formula & space group & system & method & remark & energy of formation [eV] \\
\hline
Ti2HfCN2 & P3m1 & neutral N-on-C antisite, 24-atom cell, from the pure elements & PET-OMat-S (machine-learned potential) & - & -1.72 \\
NbW3S4Se4 & Pm & neutral Se-on-W antisite (next to 2 S and 4 Se), 24-atom cell, from the pure elements & PBE+rVV10L & doubtful: it includes the strain energy of another functional's geometry & 5.12 \\
rhombohedral KPt₂Se₃ & R-3m, #166 & neutral V(Se) center, 24 atoms per supercell, pure elements as reference & LAK & doubtful: it includes the strain energy of another functional's geometry & 2.48 \\
monoclinic ordered AlAs₀.₂₅Sb₀.₇₅ & Cm, #8 & neutral Sb(As) center, 32 atoms per supercell, pure elements as reference & revTPSS & doubtful: it includes the strain energy of another functional's geometry & 0.61 \\
trigonal HfSnS₃Se & P3m1, #156 & neutral Snᵢ center, 24 atoms per supercell, pure elements as reference & PBE+D3(BJ) & - & 1.27 \\
galena (PbS) & Fm-3m & neutral S vacancy, 54-atom cell, S-rich & DFT-PBE & doubtful: it includes the strain energy of another functional's geometry & 1.96 \\
trigonal magnesium germanium nitride (MgGeN₂) & P3m1, #156 & neutral Mg(Ge) center, 36 atoms per supercell, pure elements as reference & DFT-PBEsol & - & 0.54 \\
Si6CGe5 & Pmm2 & neutral C-on-Si antisite (site 4 of 4), 48-atom cell, from the pure elements & rSCAN & doubtful: it includes the strain energy of another functional's geometry & 2.27 \\
marcasite-type RuAs2 & Pnnm & neutral Ru vacancy, 24-atom cell, Ru-rich & DFT-PBE & - & 2.86 \\
In4GaAlN6 & P3m1 & neutral N vacancy (site 6 of 6), 36-atom cell, from the pure elements & PBE+D3(BJ) & doubtful: it includes the strain energy of another functional's geometry & 1.27 \\
orthorhombic ordered PtGe₀.₂₅Si₀.₇₅ & Pmc2₁, #26 & neutral Ptᵢ center, 32 atoms per supercell, pure elements as reference & DFT-r2SCAN & doubtful: it includes the strain energy of another functional's geometry & 1.09 \\
β-trigermanium tetranitride & P6₃/m, #176 & neutral Cuᵢ center, N-rich limit, 28-atom supercell & rSCAN & doubtful: it includes the strain energy of another functional's geometry & 3.39 \\
gallium monosulfide (GaS) & - & neutral S(Ga) center in a sheet, Ga-rich limit, 36-atom supercell & SevenNet-l3i5 (machine-learned potential) & - & 3.98 \\
monoclinic ordered LiCl₀.₇₅Br₀.₂₅ & C2/m, #12 & neutral V(Li) center (next to 1 Br and 5 Cl), +3% biaxial strain in the (001) plane (cubic {311}), 32-atom supercell, referenced to the pure elements & optB88-vdW & doubtful: it includes the strain energy of another functional's geometry & 4.42 \\
orthorhombic TaW₃Si₈ & Fmmm, #69 & neutral V(W) center (site 1 of 2), 24 atoms per supercell, pure elements as reference & DFT-PBE & - & 4.16 \\
Si4GeSn3 & Cm & neutral Si vacancy (site 2 of 3), 32-atom cell, from the pure elements & SevenNet-0 (machine-learned potential) & - & 0.96 \\
AlB2N3 & Cm & neutral N vacancy (next to 1 B), 30-atom cell, from the pure elements & DFT-PBE & - & 4.15 \\
Cu2InAlO4 & P-3m1 & neutral Cu-on-In antisite, 32-atom cell, from the pure elements & revPBE+D3(BJ) & doubtful: it includes the strain energy of another functional's geometry & 2.54 \\
rhombohedral InGa₂AlO₆ & R3, #146 & neutral In(Al) center, 40 atoms per supercell, pure elements as reference & DFT-PBEsol & - & 4.27 \\
RhO2 & P42/mnm & neutral H interstitial, 24-atom cell, O-rich & DFT-PBE & - & -0.62 \\
orthorhombic Al₃N₂As & Imm2, #44 & neutral V(As) center, 30 atoms per supercell, pure elements as reference & DFT-PBE & - & 1.11 \\
tetragonal Pb₂Mg₃As₂O₂ & I4/mmm, #139 & neutral V(Mg) center (4-fold site), 36 atoms per supercell, pure elements as reference & PET-MAD-S 1.6 (machine-learned potential) & - & 4.86 \\
rhombohedral CaPbF₄ & R-3m, #166 & neutral V(F) center (next to 1 Ca, 6 F and 3 Pb), -1% biaxial strain in the (0001) plane (cubic {111}), 24-atom supercell, referenced to the pure elements & DFT-PBE & - & 5.31 \\
orthorhombic Zr₃NbN₄ & Cmmm, #65 & neutral Oᵢ center, 32 atoms per supercell, pure elements as reference & SevenNet-l3i5 (machine-learned potential) & - & 0.05 \\